Computed values

Q: What does SCAN give for Pt₆AuSb in Fm3̄m, no. 225?
A: The heat of formation is -0.06 eV per atom.

Task: estimate the MACE-MPA-0 (machine-learned potential) result for TiPd₃Zn₂ in P4/mmm, no. 123.
Answer: heat of formation -0.57 eV per atom

Q: What does HSE06 give for CuAl5 in P-3m1?
A: The heat of formation is -0.04 eV per atom.

Q: What does SevenNet-0 (machine-learned potential) give for RuRh4Al5 in P4/mmm?
A: The heat of formation is -1.05 eV per atom.